Simulation summary

compound	case	functional	remark	result
CH2 adsorbed on bare Si(100), with buckled dimers (p(2×2))	coverage 0.85 per nm², intact	HSE06-D3//r²SCAN+rVV10	the same calculation in r2SCAN+rVV10 missed its lab check	E_ads (negative for stable adsorption) -4.86 eV
low-density amorphous InGaZnO4 (5.53 g/cm³)	Zn atom (neighbours O at 1.93, 1.95, 1.98 and 2.00 Å; nearest metal Ga at 2.72 Å), no defects, quench #7	DFT (r2SCAN)	not checked against measurements; a learned potential made the glass	initial-state contribution to the Zn 1s binding energy shift from the average over Zn atoms in the defect-free film 0.03 eV